Calculated properties

Gd-doped wurtzite GaN with Gd on 16.7% of cation sites, (0001) film, +3% epitaxial strain, one Ga40Gd8N48 SQS supercell | r2SCAN+rVV10 | effective coordination number around Ga: 3.9 | mean bond length at Ga sites: 1.985 Å | effective coordination number around Gd: 4.1 | mean bond length at Gd sites: 2.280 Å | effective coordination number around N: 3.7 | mean bond length at N sites: 2.005 Å
wurtzite-type GaN with calcium substituted on 4.17% and tantalum on 2.08% of the cation sites, σ = 0, single SQS configuration, Ga45Ca2TaN48 | r2SCAN+rVV10 | effective coordination number around Ga: 4.0 | mean bond length at Ga sites: 1.947 Å | effective coordination number around Ca: 4.0 | mean bond length at Ca sites: 2.236 Å | effective coordination number around Ta: 4.0 | mean bond length at Ta sites: 1.948 Å
zinc blende GaN with Sb on 4.17% of the cation sites, stress-free, one quasi-random Ga46Sb2N48 cell | r2SCAN+rVV10 | effective coordination number around Ga: 4.0 | mean bond length at Ga sites: 1.950 Å | effective coordination number around Sb: 4.0 | mean bond length at Sb sites: 2.172 Å | effective coordination number around N: 3.9 | mean bond length at N sites: 1.954 Å
Ga-doped tetragonal (P42/nmc) Hf0.5Zr0.5O2 with Ga on 12.5% of cation sites and compensating vacancies on 3.12% of O sites, epitaxially strained to the (001) plane of the polar phase at -2% biaxial strain, in its own lowest-energy orientation, single Hf14Zr14Ga4O62 SQS | r2SCAN+rVV10 (remark: the tetragonal cell is distorted, and is tetragonal only on average) | effective coordination number around Ga: 4.4 | mean bond length at Ga sites: 1.900 Å | effective coordination number around Hf: 6.6 | mean bond length at Hf sites: 2.116 Å | effective coordination number around Zr: 6.7 | mean bond length at Zr sites: 2.141 Å
vacancy-compensated Ga-doped Hf0.5Zr0.5O2 in the antipolar Pbca structure, 6.25% Ga on cation sites, 1.56% V_O on O sites, epitaxially strained to the (001) plane of the polar phase at +3% biaxial strain, in its own lowest-energy orientation, single Hf15Zr15Ga2O63 SQS | r2SCAN+rVV10 | effective coordination number around Ga: 4.8 | mean bond length at Ga sites: 1.989 Å | effective coordination number around Hf: 6.8 | mean bond length at Hf sites: 2.152 Å | effective coordination number around Zr: 6.6 | mean bond length at Zr sites: 2.160 Å